First-principles data

Compound, Space group, Case, Functional, Remark, Result
CsInTe, Cmcm, -, HSE06, -, density of states within about 0.2 eV of the Fermi level 0.040 states/eV per atom
ZrIrNiSn, R3m, -1.2% uniaxial strain along [11-20], r2SCAN, -, "density of states within about 0.2 eV of the Fermi level 0.633 states/eV per atom; mean Fermi velocity 3.819 10⁵ m/s; energy relative to the unstrained cell -3.615 meV/atom; uniaxial stress, positive in tension 0.085 GPa"
Zn3Hg2PbSe6, Pmm2, -, SCAN+rVV10, doubtful: it includes the strain energy of another functional's geometry, energy of formation -0.4 eV per atom
Nb4SiC5, R3m, -, rev-vdW-DF2, -, computed band gap 0.0 eV
Sn2Ir, Fm-3m, ε_biax = -0.8% in the (001) plane, PET-MAD-S 1.6 (machine-learned potential), -, "energy relative to the unstrained cell 1.212 meV/atom; mean in-plane stress, positive in tension -1.128 GPa"
BaSrZr2O6, Amm2, -, SCAN, -, volume 15 Å³ per atom
Mo3NbTa2, I4/mmm, "I4/mmm configuration, 56% heteroatomic pairs", r2SCAN, -, density of states within about 0.4 eV of the Fermi level 0.741 states/eV per atom; energy relative to the P4/mmm order 0.571 meV/atom
InRhU, P-62m, -, HSE06, -, density of states within about 0.2 eV of the Fermi level 0.648 states/eV per atom; spin polarisation near the Fermi level 10.93 %; largest spin moment on one atom 2.078 μB
CuPN2, I-42d, "biaxially strained by +2.4% in the (001) plane, cell otherwise fixed", HSE06, -, computed band gap 3.4 eV
SnCdAg2TeS2Se, Cm, uniaxially strained by +2.4% along [010], r2SCAN, -, volume 28 Å³ per atom
ordered Hf0.5Zr0.5IrCoIn, P-4m2, "biaxially strained by -2.4% in the (001) plane, cell otherwise fixed", PBEsol, -, mean distance to the nearest neighbour 2.698 Å; shortest distance from In to its first shell of neighbours 2.694 Å; longest distance from In to its first shell of neighbours 2.712 Å
PrSeCl, P4/nmm, lattice fixed to that of PrTeCl, PBEsol+SOC, -, net moment 0.7 μB per atom
C5FeO5, C2/c, ε_biax = -2.4% in the (100) plane, r²SCAN+D3(BJ), doubtful, hole mass (harmonic mean over directions) 6.207 m_e
Ni4VHf3, P4/mmm, -, MACE-MPA-0 (machine-learned potential), -, lowest optical phonon at the zone centre (negative if imaginary) 46.92 cm⁻¹
PuTl2Cl6, P-3m1, -, HISS, -, computed band gap 3.8 eV
Co5Cu, Cmmm, ε_biax = +1.5% in the (100) plane, HSE03, "doubtful: the cells may be in different spin or electronic states, so their differences needn't come from the stated change", density of states within about 0.2 eV of the Fermi level 0.417 states/eV per atom; spin polarisation near the Fermi level -51.44 %; largest spin moment on one atom 2.094 μB